Calculated properties

| crystal | symmetry | case | theory | remark | result |
|---|---|---|---|---|---|
| chalcopyrite CdSiAs₂ | #122 | uniaxial ε_[001] = +2%, ε⊥ = 0 | DFT-PBEsol | - | electron effective mass 0.04 m_0 |
| AuAg₂Te₂ | #12 | (010)-plane biaxial strain: +2.4% | DFT-PBEsol | - | out-of-plane strain ε⊥ for the (010) orientation -1.919 % |
| TaW₂Al₅ | #123 | - | TPSS | - | mean atomic volume 15.5 A^3/atom |
| Sr3CuPtO6 | C2/c | - | EV93 | - | max. atomic spin moment ms 0.560 Bohr magnetons |
| Lu₃PBi₂ | #164 | - | SevenNet-0 (machine-learned potential) | - | elastic modulus C44 39.23 GPa; Poisson's ratio from the Hill-averaged bulk and shear moduli 0.340; isotropic aggregate VP 3.150 km s⁻¹; polycrystalline shear wave velocity 1.551 km s⁻¹; Debye temperature from elastic constants 173.6 K |
| Mo2Nb2CN | P3m1 | - | WC | - | DOS near EF (about ±0.2 eV) 0.520 states/eV per atom |
| Ti₃Ru₂Tl₃ | #189 | - | DFT-PBEsol | - | DOS near EF (about ±0.2 eV) 0.763 states/eV per atom |
| Sn₃CuPd₂ | #167 | - | SevenNet-l3i5 (machine-learned potential) | without LO-TO splitting | ω_max(Γ) 206 1/cm |
| 3R beta-CuCNS | #160 | - | RPA@r²SCAN | - | formation energy 0.13 eV/atom |
| cubic double perovskite Sr₂CrTaO₆ | - | ferromagnetic | r²SCAN0 | - | max. atomic spin moment ms 2.839 Bohr magnetons |
| HfAl₂F₈ | #12 | - | DFT-PBEsol | - | direction-averaged hole mass mh (harmonic mean) 1.875 m_0; Hill shear modulus 24.59 GPa; Young's modulus (Voigt–Reuss–Hill average) 63.91 GPa; Poisson's ratio from the Hill-averaged bulk and shear moduli 0.299; isotropic aggregate VP 4.491 km s⁻¹ |
| Cd₄ZnS₅ | #160 | - | DFT-r2SCAN | - | electron effective mass 0.16 m_0 |
| Cs₂KMoBrCl₅ | #107 | - | LAK | - | total magnetic moment per atom 0.30 μB/atom |
| C₆H₁₀INPbS₂ | #2 | - | r²SCAN+D3(BJ) | - | direction-averaged hole mass mh (harmonic mean) 1.751 m_0 |
| ZrPt₂SSe₅ | #156 | - | r²SCAN+D3(BJ) | - | mean atomic volume 22.1 A^3/atom |
| Cd2OSe | I-42d | - | DFT-HSE06 | - | calculated energy band gap 0.86 eV |
| C₂H₁₂Ga₂N₂ | #14 | P = 1.5 GPa | r²SCAN+D3(BJ) | - | mean atomic volume 8.4 A^3/atom |
| SrRh2S6 | P-31m | - | HISS | - | mean atomic volume 19.7 A^3/atom |
| C3H3IN2O3 | P21/m | - | HSE06+D3 | - | avg. 1NN shell distance (I site) 2.039 angstrom |
| CaTlO₆I | #149 | - | HSE06+BSE | - | binding energy of the first direct exciton 0.715 eV; n(589 nm) with excitonic effects 2.036 |
| Sc₅S₆ | #12 | - | DFT (LDA) | doubtful: it includes the strain energy of another functional's geometry | formation energy -2.16 eV/atom |
| CaInI3 | P21/m | - | DFT-HSE06 | - | electron effective mass 0.61 m_0 |
| CaCoNiSi₂ | #119 | keeping the CaCoNiGe₂ lattice | DFT-PBEsol | - | average nearest-neighbor distance 2.465 angstrom; average of the 5 shortest interatomic distances from the Si site 2.385 angstrom |
| NaGaCl₃Br | #8 | 44% unlike-species pairs, Cm ordering | DFT-r2SCAN | - | mean atomic volume 29.9 A^3/atom |
| AlBiS | #36 | (001)-plane biaxial strain: -2% | DFT-r2SCAN | - | unit cell dimension a 3.383 angstrom; unit-cell edge length b 15.11 angstrom; unit-cell parameter c 6.282 angstrom; theoretical density 5.544 g/cm3; average nearest-neighbor distance 2.419 angstrom; shortest center-to-vertex distance in the Al coordination polyhedron 2.261 angstrom |
| Mg4Zn3CdSe8 | C2 | +4.5% uniaxial strain along [001], other dimensions held | DFT-HSE06 | - | electron effective mass 0.17 m_0 |
| TiWMoCo | Imm2 | - | DFT-PBEsol | - | mean atomic volume 14.3 A^3/atom |
| CdHg₃S₄ | #215 | (110)-plane biaxial strain: -3% | DFT-PBEsol | - | mean atomic volume 24.6 A^3/atom |
| CdGaBiSe | #160 | - | DFT-r2SCAN | - | elastic modulus C33 89.08 GPa; elastic modulus C44 16.97 GPa; Poisson's ratio from the Hill-averaged bulk and shear moduli 0.307; isotropic aggregate VP 3.390 km s⁻¹; polycrystalline shear wave velocity 1.790 km s⁻¹; Debye temperature from elastic constants 190.8 K |
| Sn₂Cu₅S₇ | #5 | +2.4% biaxial strain in (100), no Poisson relaxation | CHGNet 0.3.0 (machine-learned potential) | - | energy difference ΔE with respect to the unstrained lattice 8.824 meV/atom; direction-averaged in-plane stress σip (positive for tension) 2.788 GPa |
| InO | #71 | - | r²SCAN-L | - | direction-averaged hole mass mh (harmonic mean) 0.194 m_0 |
| alpha-O | #12 | (100)-plane biaxial strain: -1.5% | HSE06+D3(BJ) | - | electron effective mass 1.92 m_0 |